Simulation summary

| crystal | symmetry | case | functional | remark | solute-vacancy binding energy (positive if they attract) [eV] |
|---|---|---|---|---|---|
| hexagonal NbB2 | P6/mmm, hexagonal | vacancy-assisted Pt migration, on Nb's site, paired with a vacancy of Nb | RPBE on r²SCAN geometries | not checked against measurements | 0.51 |